Cu2BeSiTe4 (I-42m), temperature: 600, bands: hse06, doping: 19; Boltzmann transport at a constant relaxation time (r²SCAN's bands fitted to HSE06's, with spin-orbit coupling); Seebeck coefficient with 10¹⁹ electrons per cm³ at 600 K from the bands alone -295 μV/K; conductivity mass with 10¹⁹ electrons per cm³ at 600 K 0.33 mₑ; complexity factor with 10¹⁹ electrons per cm³ at 600 K 1.8; peak power factor with electrons at 600 K for 10 fs 14.1 μW/(cm K²); peak power factor with electrons at 600 K for 10 fs along the best axis 23.0 μW/(cm K²); ratio of the best axis's peak power factor with electrons at 600 K to the worst axis's at that doping 18.2
hexagonal ordered In₀.₂₅Ga₀.₇₅Te (P6₃mc), temperature: 600, bands: hse06, doping: 19; Boltzmann transport at a constant relaxation time (r²SCAN's bands fitted to HSE06's, with spin-orbit coupling); Seebeck coefficient with 10¹⁹ electrons per cm³ at 600 K from the bands alone -325 μV/K; conductivity mass with 10¹⁹ electrons per cm³ at 600 K 0.32 mₑ; complexity factor with 10¹⁹ electrons per cm³ at 600 K 2.7; peak power factor with electrons at 600 K for 10 fs 17.4 μW/(cm K²); peak power factor with electrons at 600 K for 10 fs along the best axis 22.9 μW/(cm K²); ratio of the best axis's peak power factor with electrons at 600 K to the worst axis's at that doping 3.6
BiSb3Te6 (R3m), temperature: 600, bands: hse06, doping: 19; Boltzmann transport at a constant relaxation time (r²SCAN's bands fitted to HSE06's, with spin-orbit coupling); Seebeck coefficient with 10¹⁹ electrons per cm³ at 600 K from the bands alone 20 μV/K; conductivity mass with 10¹⁹ electrons per cm³ at 600 K 0.21 mₑ; complexity factor with 10¹⁹ electrons per cm³ at 600 K 2.7; peak power factor with electrons at 600 K for 10 fs 11.7 μW/(cm K²); peak power factor with electrons at 600 K for 10 fs along the best axis 39.4 μW/(cm K²); ratio of the best axis's peak power factor with electrons at 600 K to the worst axis's at that doping 1.7
trigonal Sr₅Bi₂Te₂S₆ (P3̄m1), temperature: 600, bands: hse06, doping: 19; Boltzmann transport at a constant relaxation time (r²SCAN's bands fitted to HSE06's, with spin-orbit coupling); Seebeck coefficient with 10¹⁹ electrons per cm³ at 600 K from the bands alone -211 μV/K; conductivity mass with 10¹⁹ electrons per cm³ at 600 K 0.31 mₑ; complexity factor with 10¹⁹ electrons per cm³ at 600 K 0.7; peak power factor with electrons at 600 K for 10 fs 4.3 μW/(cm K²); peak power factor with electrons at 600 K for 10 fs along the best axis 6.4 μW/(cm K²); ratio of the best axis's peak power factor with electrons at 600 K to the worst axis's at that doping 1000
triclinic PbCuAsO₄ (P1̄), temperature: 600, bands: hse06, doping: 19; Boltzmann transport at a constant relaxation time (r²SCAN's bands fitted to HSE06's, with spin-orbit coupling); Seebeck coefficient with 10¹⁹ electrons per cm³ at 600 K from the bands alone -379 μV/K; conductivity mass with 10¹⁹ electrons per cm³ at 600 K 0.90 mₑ; complexity factor with 10¹⁹ electrons per cm³ at 600 K 1.1; peak power factor with electrons at 600 K for 10 fs 17.1 μW/(cm K²); peak power factor with electrons at 600 K for 10 fs along the best axis 34.1 μW/(cm K²); ratio of the best axis's peak power factor with electrons at 600 K to the worst axis's at that doping 4.5
orthorhombic BaIn₂Sb₄ (Pnma), temperature: 600, bands: hse06, doping: 19; Boltzmann transport at a constant relaxation time (r²SCAN's bands fitted to HSE06's, with spin-orbit coupling); Seebeck coefficient with 10¹⁹ electrons per cm³ at 600 K from the bands alone -321 μV/K; conductivity mass with 10¹⁹ electrons per cm³ at 600 K 0.29 mₑ; complexity factor with 10¹⁹ electrons per cm³ at 600 K 3.0; peak power factor with electrons at 600 K for 10 fs 18.7 μW/(cm K²); peak power factor with electrons at 600 K for 10 fs along the best axis 52.5 μW/(cm K²); ratio of the best axis's peak power factor with electrons at 600 K to the worst axis's at that doping 27.9
Ag2InGaS4 (I-4), temperature: 600, bands: hse06, doping: 19; Boltzmann transport at a constant relaxation time (r²SCAN's bands fitted to HSE06's, with spin-orbit coupling); Seebeck coefficient with 10¹⁹ electrons per cm³ at 600 K from the bands alone -182 μV/K; conductivity mass with 10¹⁹ electrons per cm³ at 600 K 0.21 mₑ; complexity factor with 10¹⁹ electrons per cm³ at 600 K 0.8; peak power factor with electrons at 600 K for 10 fs 4.6 μW/(cm K²); peak power factor with electrons at 600 K for 10 fs along the best axis 4.8 μW/(cm K²); ratio of the best axis's peak power factor with electrons at 600 K to the worst axis's at that doping 1.0
InTe (P63/mmc), temperature: 600, bands: hse06, doping: 19; Boltzmann transport at a constant relaxation time (r²SCAN's bands fitted to HSE06's, with spin-orbit coupling); Seebeck coefficient with 10¹⁹ electrons per cm³ at 600 K from the bands alone -323 μV/K; conductivity mass with 10¹⁹ electrons per cm³ at 600 K 0.29 mₑ; complexity factor with 10¹⁹ electrons per cm³ at 600 K 3.1; peak power factor with electrons at 600 K for 10 fs 20.3 μW/(cm K²); peak power factor with electrons at 600 K for 10 fs along the best axis 26.1 μW/(cm K²); ratio of the best axis's peak power factor with electrons at 600 K to the worst axis's at that doping 1.5
CdI2-type SiS2 (P-3m1), temperature: 600, bands: hse06, doping: 19; Boltzmann transport at a constant relaxation time (r²SCAN's bands fitted to HSE06's, with spin-orbit coupling); Seebeck coefficient with 10¹⁹ electrons per cm³ at 600 K from the bands alone -455 μV/K; conductivity mass with 10¹⁹ electrons per cm³ at 600 K 0.37 mₑ; complexity factor with 10¹⁹ electrons per cm³ at 600 K 9.9; peak power factor with electrons at 600 K for 10 fs 63.9 μW/(cm K²); peak power factor with electrons at 600 K for 10 fs along the best axis 92.5 μW/(cm K²); ratio of the best axis's peak power factor with electrons at 600 K to the worst axis's at that doping 13.9
orthorhombic Cu₂CdSiTe₂Se₂ (Fmm2), temperature: 600, bands: hse06, doping: 19; Boltzmann transport at a constant relaxation time (r²SCAN's bands fitted to HSE06's, with spin-orbit coupling); Seebeck coefficient with 10¹⁹ electrons per cm³ at 600 K from the bands alone -240 μV/K; conductivity mass with 10¹⁹ electrons per cm³ at 600 K 0.22 mₑ; complexity factor with 10¹⁹ electrons per cm³ at 600 K 1.7; peak power factor with electrons at 600 K for 10 fs 9.8 μW/(cm K²); peak power factor with electrons at 600 K for 10 fs along the best axis 15.1 μW/(cm K²); ratio of the best axis's peak power factor with electrons at 600 K to the worst axis's at that doping 2.4
cubic MgIn₂S₄ (Fd3̄m), temperature: 600, doping: 19; a constant relaxation time in r²SCAN with spin-orbit coupling; Seebeck coefficient with 10¹⁹ electrons per cm³ at 600 K from the bands alone -364 μV/K; Seebeck coefficient with 10¹⁹ holes per cm³ at 600 K from the bands alone 636 μV/K
trigonal BaCu₂GeS₄ (P3₁21), temperature: 600, bands: hse06, doping: 19; Boltzmann transport at a constant relaxation time (r²SCAN's bands fitted to HSE06's, with spin-orbit coupling); Seebeck coefficient with 10¹⁹ electrons per cm³ at 600 K from the bands alone -355 μV/K; conductivity mass with 10¹⁹ electrons per cm³ at 600 K 0.52 mₑ; complexity factor with 10¹⁹ electrons per cm³ at 600 K 1.9; peak power factor with electrons at 600 K for 10 fs 17.2 μW/(cm K²); peak power factor with electrons at 600 K for 10 fs along the best axis 17.7 μW/(cm K²); ratio of the best axis's peak power factor with electrons at 600 K to the worst axis's at that doping 1.1
monoclinic BiS₂ (C2/m), temperature: 600, bands: hse06, doping: 19; Boltzmann transport at a constant relaxation time (r²SCAN's bands fitted to HSE06's, with spin-orbit coupling); Seebeck coefficient with 10¹⁹ electrons per cm³ at 600 K from the bands alone -360 μV/K; conductivity mass with 10¹⁹ electrons per cm³ at 600 K 0.57 mₑ; complexity factor with 10¹⁹ electrons per cm³ at 600 K 1.7; peak power factor with electrons at 600 K for 10 fs 20.9 μW/(cm K²); peak power factor with electrons at 600 K for 10 fs along the best axis 35.3 μW/(cm K²); ratio of the best axis's peak power factor with electrons at 600 K to the worst axis's at that doping 5.2
tetragonal ordered ZnSe₀.₇₅S₀.₂₅ (I4̄2m), temperature: 600, bands: hse06, doping: 19; Boltzmann transport at a constant relaxation time (r²SCAN's bands fitted to HSE06's, with spin-orbit coupling); Seebeck coefficient with 10¹⁹ electrons per cm³ at 600 K from the bands alone -162 μV/K; conductivity mass with 10¹⁹ electrons per cm³ at 600 K 0.18 mₑ; complexity factor with 10¹⁹ electrons per cm³ at 600 K 0.9; peak power factor with electrons at 600 K for 10 fs 4.3 μW/(cm K²); peak power factor with electrons at 600 K for 10 fs along the best axis 4.3 μW/(cm K²); ratio of the best axis's peak power factor with electrons at 600 K to the worst axis's at that doping 1.0
MgHgCd2Te4 (I-42m), temperature: 600, bands: hse06, doping: 19; Boltzmann transport at a constant relaxation time (r²SCAN's bands fitted to HSE06's, with spin-orbit coupling); Seebeck coefficient with 10¹⁹ electrons per cm³ at 600 K from the bands alone -135 μV/K; conductivity mass with 10¹⁹ electrons per cm³ at 600 K 0.15 mₑ; complexity factor with 10¹⁹ electrons per cm³ at 600 K 0.8; peak power factor with electrons at 600 K for 10 fs 3.5 μW/(cm K²); peak power factor with electrons at 600 K for 10 fs along the best axis 3.6 μW/(cm K²); ratio of the best axis's peak power factor with electrons at 600 K to the worst axis's at that doping 1.1
pyrite-type CdSe₂ (Pa3̄), temperature: 600, bands: hse06, doping: 19; Boltzmann transport at a constant relaxation time (r²SCAN's bands fitted to HSE06's, with spin-orbit coupling); Seebeck coefficient with 10¹⁹ electrons per cm³ at 600 K from the bands alone -464 μV/K; conductivity mass with 10¹⁹ electrons per cm³ at 600 K 0.66 mₑ; complexity factor with 10¹⁹ electrons per cm³ at 600 K 4.7; peak power factor with electrons at 600 K for 10 fs 38.5 μW/(cm K²); peak power factor with electrons at 600 K for 10 fs along the best axis 38.5 μW/(cm K²); ratio of the best axis's peak power factor with electrons at 600 K to the worst axis's at that doping 1.0